hexagonal LuFeO₃ in P6₃cm, No. 185
functional: r2SCAN+U
hole effective mass in the ab plane: 5.2 m0
hole eff. mass (c direction): 2.0 m0

copper gold aluminum sulfide (CuAuAl₂S₄) in I4̄2m, No. 121
functional: r2SCAN + spin-orbit coupling
SOC-induced valence-band spin splitting: 4 meV
valence-band linear Rashba/Dresselhaus spin-splitting coefficient: 0.17 eV Å
conduction-band spin splitting: 0.00 meV
coefficient α of the linear-in-k spin splitting in the conduction band: 0.08 eV Å

Hf2Ni3Al5 in Cmc21
functional: r²SCAN
worst-axis ρ_0λ: 76.3 ×10⁻¹⁶ Ω m²

Ga₂Se₂S in Cc, No. 9
functional: r²SCAN
S 3p-band center vs. VBM (occupied states): -3.55 eV

C₇H₄Cl₂N₄ in P2₁/c, No. 14
functional: r2SCAN+rVV10
calculated lowest direct bandgap: 3.50 eV

magnesium niobium sulfide (MgNb₃S₆) in P6₃22, No. 182
functional: r²SCAN
V_zz(Mg): -0.71 ×10²¹ V/m²
η_Q(Mg): 0.00
abs(C_Q) for Mg: 3.43 MHz
maximum magnesium nuclear quadrupole resonance (NQR) frequency: 1.03 MHz
V_zz(S): -2.41 ×10²¹ V/m²
η_Q(S): 0.83

Ti₂Ru₅SiB₂ in P4/mbm, No. 127
functional: r²SCAN
electronic density of states at the Fermi level N(E_F): 0.44 per eV per atom

CuPtSe4 in P2/m
functional: r²SCAN
real part ε_1 of the complex permittivity for 633 nm light: 5.8
imaginary part of the dielectric function at 633 nm: 17

calcium scandium platinum germanide (Ca₂ScPt₇Ge₃) in I4̄m2, No. 119
functional: r²SCAN
optical reflectivity R at 450 nm: 52 %
optical reflectivity R at 550 nm: 58 %
optical reflectivity R at 633 nm: 58 %
optical reflectivity R at 650 nm: 58 %

Ru-Ir-Zn compound RuIr₆Zn in P4/mmm, No. 123
functional: r²SCAN
electronic density of states at the Fermi level N(E_F): 0.73 per eV per atom

B2S3 in P21/c
functional: r2SCAN+rVV10
2p-projected electron count per B site in the occupied bands: 2.3
3p-projected electron count per S site in the occupied bands: 4.2
S 3p-band center vs. VBM (occupied states): -2.75 eV

cesium cobalt manganese chloride (CsCoMnCl₆) in C2, No. 5
functional: HSE
largest magnitude of the magnetisation integrated over one Mn-centred atomic sphere: 3.75 μB
largest magnitude of the magnetisation integrated over one Co-centred atomic sphere: 2.67 μB

Ba-Fe-Sn compound Ba₃Fe₂Sn₇ in Cmmm, No. 65
functional: r²SCAN
Ba 5d PDOS at E_F (states/eV/Ba atom): 0.36
Fe 3d PDOS at E_F (states/eV/Fe atom): 0.93
Sn 5s PDOS at E_F (states/eV/Sn atom): 0.061
Sn 5p PDOS at E_F (states/eV/Sn atom): 0.42

rubidium calcium manganese fluoride (Rb₃CaMn₂F₉) in P3̄m1, No. 164
functional: r2SCAN+U
effective mass of electrons in the (001) plane: 0.50 m0
c-axis electron effective mass: 0.51 m0

K2ZnCr4O14·2H2O in P-1
functional: HSE
calculated energy gap: 4.1 eV

C₁₃H₁₁Cl₂CuN₃OS in P1̄, No. 2
functional: r2SCAN+rVV10
nearest-neighbour N–H distance: 1.02 angstrom
nearest-neighbour C–H distance: 1.08 angstrom
nearest-neighbour C–O distance: 1.23 angstrom
nearest-neighbour C–N distance: 1.33 angstrom
nearest-neighbour C–C distance: 1.38 angstrom
nearest-neighbour C–S distance: 1.71 angstrom

Mg3VBr8 in R-3m
functional: r2SCAN+U+rVV10
effective mass of electrons in the (001) plane: 2.0 m0
c-axis electron effective mass: 2.6 m0

cesium indium oxide (CsInO₂) in I4̄2d, No. 122
functional: r²SCAN
volume: 21 A^3/atom

TcI₂Cl₂ in Immm, No. 71
functional: r2SCAN+rVV10
m_e* (DOS): 6.4 m0
electron effective density of states (Nc) at 300 K: 4e+20 cm⁻³
E(next same-spin CB) − E(lowest CB): 0.07 eV
effective hole mass: 1.9 m0
m_dh*: 2.4 m0
effective density of states in the valence band at 300 K: 9.1e+19 cm⁻³

C₂₆H₃₆B₁₀O₈ in P1̄, No. 2
functional: r2SCAN+rVV10
m* of holes at 12° from the c-axis: 0.71 m0
hole effective mass at 18° from the a axis: 5.0 m0

AgPSe₄ in C2/c, No. 15
functional: HSE
calculated lowest direct bandgap: 1.15 eV
calculated band gap with SOC: 1.15 eV

cesium strontium protactinium sulfide (CsSr₂PaS₅) in Immm, No. 71
functional: HSE
calculated lowest direct bandgap: 2.55 eV
calculated band gap with SOC: 2.40 eV
calculated lowest direct bandgap including spin-orbit interaction: 2.40 eV

La-Y-Rh-Ga compound LaYRh₂Ga₂ in P3̄m1, No. 164
functional: r²SCAN
average La Bader charge: 1.53 e
average Y Bader charge: 1.69 e
average Rh Bader charge: -1.38 e
average Ga Bader charge: -0.23 e

Cs3VCl6·4H2O in Immm
functional: r2SCAN+U
local magnetic moment on V: 1.54 μB